r2SCAN+rVV10 gives Ca<sub>2</sub>MgTe<sub>3</sub> (P6<sub>3</sub>/mcm) an energy of formation of -1.57 eV/atom.
r2SCAN+rVV10 gives trigonal ZrMo<sub>2</sub>O<sub>8</sub> (P-31c) a bulk modulus of 35 GPa. As measured, it has a bulk modulus of 17 GPa (α).
DFT (r2SCAN) gives Ti<sub>9</sub>O<sub>2</sub>N<sub>8</sub> (C2/m) a bulk modulus of 259 GPa.
r2SCAN+rVV10 predicts that Li<sub>3</sub>SiTe<sub>3</sub> (P-31m) has a theoretical least direct gap of 1.79 eV.